{"compound": "Al2 Ga2 Sr1", "space_group": "P4/nmm, #129", "method": "DFT (r2SCAN)", "⟨q_Bader⟩(Sr) [e]": 1.35, "⟨q_Bader⟩(Ga) [e]": -1.61, "⟨q_Bader⟩(Al) [e]": 0.94}
{"compound": "La3 N1 Sb1", "space_group": "Cmmm, #65", "method": "r2SCAN+rVV10", "⟨q_Bader⟩(La) [e]": 1.18, "⟨q_Bader⟩(Sb) [e]": -1.75, "⟨q_Bader⟩(N) [e]": -1.80}
{"compound": "Al2 Mn1 Ni1 Pt2 Ti2", "space_group": "P-4m2, #115", "method": "DFT (r2SCAN)", "⟨q_Bader⟩(Ti) [e]": 1.49, "⟨q_Bader⟩(Mn) [e]": -0.49, "⟨q_Bader⟩(Ni) [e]": -0.83, "⟨q_Bader⟩(Pt) [e]": -2.70, "⟨q_Bader⟩(Al) [e]": 1.87}
{"compound": "Al3 N3 V4 Y2", "space_group": "C2/c, #15", "method": "DFT (r2SCAN)", "⟨q_Bader⟩(Y) [e]": 1.65, "⟨q_Bader⟩(V) [e]": 1.03, "⟨q_Bader⟩(Al) [e]": -0.69, "⟨q_Bader⟩(N) [e]": -1.79}
{"compound": "Ag5 Ca3 F12", "space_group": "P-62m, #189", "method": "DFT (r2SCAN)", "⟨q_Bader⟩(Ag) [e]": 0.88, "⟨q_Bader⟩(Ca) [e]": 1.67, "⟨q_Bader⟩(F) [e]": -0.79}
{"compound": "Cs1 Li1 S3 Th1", "space_group": "Cmcm, #63", "method": "r2SCAN+rVV10", "⟨q_Bader⟩(Cs) [e]": 0.82, "⟨q_Bader⟩(Li) [e]": 0.87, "⟨q_Bader⟩(Th) [e]": 2.36, "⟨q_Bader⟩(S) [e]": -1.35}
{"compound": "Mg14 Nb1 Y1", "space_group": "Amm2, #38", "method": "DFT (r2SCAN)", "⟨q_Bader⟩(Y) [e]": 0.91, "⟨q_Bader⟩(Mg) [e]": 0.32, "⟨q_Bader⟩(Nb) [e]": -5.27}
{"compound": "ScPtCuSn", "space_group": "F-43m", "method": "DFT (r2SCAN)", "⟨q_Bader⟩(Sc) [e]": 1.59, "⟨q_Bader⟩(Pt) [e]": -1.58, "⟨q_Bader⟩(Cu) [e]": -0.25, "⟨q_Bader⟩(Sn) [e]": 0.24}
{"compound": "Nb4 Rh1 W1", "space_group": "P2/m, #10", "method": "DFT (r2SCAN)", "⟨q_Bader⟩(Nb) [e]": 0.53, "⟨q_Bader⟩(W) [e]": -0.82, "⟨q_Bader⟩(Rh) [e]": -1.30}
{"compound": "Na2USe4", "space_group": "Cmmm", "method": "r2SCAN+rVV10", "⟨q_Bader⟩(Na) [e]": 0.86, "⟨q_Bader⟩(U) [e]": 1.98, "⟨q_Bader⟩(Se) [e]": -0.92}
{"compound": "Ga1 Ni14 Si1", "space_group": "P4/mmm, #123", "method": "DFT (r2SCAN)", "⟨q_Bader⟩(Ni) [e]": -0.06, "⟨q_Bader⟩(Ga) [e]": 0.46, "⟨q_Bader⟩(Si) [e]": 0.38}
{"compound": "Y2Co3Ru", "space_group": "R-3m", "method": "DFT (r2SCAN)", "⟨q_Bader⟩(Y) [e]": 1.50, "⟨q_Bader⟩(Co) [e]": -0.60, "⟨q_Bader⟩(Ru) [e]": -1.21}